DFT results

Compound & Space group & Method & Cell volume per atom [Å³/atom] \\
\hline
Ba3PbO5 & P-43m & r2SCAN & 21.3 \\